First-principles data

one-shot HSE06 on r2SCAN+rVV10 orbitals and geometries predicts that a slab model of the orthorhombic Pca21 ZrO2 (001) surface (free-standing, 6 cation layers) (polar axis: c, cell area: 27 Å², adsorbed H2O: 3 per face, H⁺ moved from positive to negative face: 1) (remark: not checked against measurements; some molecules are loosely bound and turn easily; sensitive to the arrangement of H; the k-mesh can miss a band edge) has an ionization energy at the positive polar face of 7.13 eV, an ionization energy of the negative polar surface of 6.23 eV, an E_vac − E_CBM at the positive polar face of 1.47 eV, a χ (P⁻ surface) of 0.58 eV and a calculated band gap (counting any surface states) of 5.65 eV.
r2SCAN+rVV10 gives a slab model of the orthorhombic Pca21 HfO2 (100) surface (free-standing, 6 cation layers) (P ∥ c, 2 HF(ads) per face, 25 Å² cell) (remark: not checked against measurements; sensitive to the arrangement of H; the k-mesh can miss a band edge) an ionisation energy (mean of both faces) of 7.70 eV, an average electron affinity (EA) of the top and bottom surfaces of 2.67 eV and a calculated band gap (counting any surface states) of 5.03 eV.